Compound & Space group & System & Functional & Remark & Result & experiment \\
\hline
V₅Ge₃C(112̄0) surface & P6₃/mcm, no. 193 & - & DFT (r2SCAN) & - & work function 4.67 eV & - \\
In₂Ti₂O₇ (indium titanium oxide) & Fd3̄m, no. 227 & (331) surface plane & DFT (r2SCAN) & - & surface energy 0.96 J/m² & - \\
Mn-Fe compound Mn₃Fe & Pmmm, no. 47 & - & r2SCAN+rVV10 & - & formation energy 0.04 eV per atom & - \\
CaZrAs₂ (calcium zirconium arsenide) & R3̄m, no. 166 & - & isotropic Eliashberg theory in r2SCAN & - & superconducting temperature by isotropic Eliashberg theory in r2SCAN 0.0 K & - \\
PtAgPS₂ & Cmc2₁, no. 36 & - & rev-vdW-DF2 & - & volume 18.4 Å³ per atom & - \\
Zr2Pd3Cu & P4mm & - & DFT (r2SCAN) & - & shear modulus 60 GPa; Young's modulus 159 GPa & - \\
Ca₂Pd₃O₈ (calcium palladium oxide) & C2/m, no. 12 & - & r2SCAN+rVV10 & - & magnetic moment 0.00 μB per atom & - \\
HfTiZnN (hafnium titanium zinc nitride) & Cmcm, no. 63 & - & DFT (r2SCAN) & - & ratio of the second-greatest to the greatest of the three principal plasma energies 0.63; share of sunlight that a flat surface absorbs 45 %; transmittance of daylight through a film 200 nm thick 0.00 %; plasmonic quality −ε1/ε2 at 555 nm 0.03; reflectance at 555 nm 56 %; contrast of the reflectance between polarisations at 555 nm 2 points & - \\
HfSiO4 & I41/amd & (100) surface & DFT (r2SCAN) & - & surface energy 1.16 J/m² & - \\
Li₃NiFe₄O₈ (lithium nickel iron oxide) & P4̄m2, no. 115 & temperature: 300 & hybrid DFT (HSE06) & without scattering by spins, k-mesh untested & lattice thermal conductivity in its best direction at 300 K by the Boltzmann equation in HSE06 5.22 W/(m K); mean lattice thermal conductivity with one isotope of each element at 300 K by the Boltzmann equation in HSE06 4.81 W/(m K); lattice thermal conductivity along a at 300 K by the Boltzmann equation in HSE06 4.94 W/(m K); lattice thermal conductivity along b at 300 K by the Boltzmann equation in HSE06 5.22 W/(m K); lattice thermal conductivity along c at 300 K by the Boltzmann equation in HSE06 4.24 W/(m K) & - \\
Sr₂PtN₂ (strontium platinum nitride) & I4/mmm, no. 139 & - & DFT (r2SCAN) & - & density 6.93 g/cm³ & - \\
Cu-Sn compound Cu₅Sn & C2/m, no. 12 & (310) surface plane & DFT (r2SCAN) & - & work function 4.67 eV & - \\
stannite CdCu₂SiTe₄ & I4̄2m, no. 121 & - & hybrid DFT (HSE06) & - & computed least direct gap 1.33 eV & - \\
CdZn2Te3 & Cc & - & r2SCAN+rVV10 & - & density 5.75 g/cm³; energy above competing phases 5 meV/atom; cohesive energy 2.56 eV/atom & - \\
CrLaOTe₂ & Pnma, no. 62 & - & an independent-particle absorption spectrum (r2SCAN, shifted to HSE06's gap) & - & long-wave birefringence by independent particles 0.538; spread of the onset of absorption between polarisations 0.07 eV; long-wave refractive index by independent particles 3.42; electronic permittivity by independent particles 11.73; limiting solar efficiency of a film 50 nm thick 10.4 %; computed height of the onset of absorption above the band gap 0.67 eV & - \\
SnO (tin oxide) & Cmce, no. 64 & - & r2SCAN+rVV10 & - & computed band gap 1.64 eV & SnO (P4/nmm): band gap = 0.7 eV (indirect, approximate) \\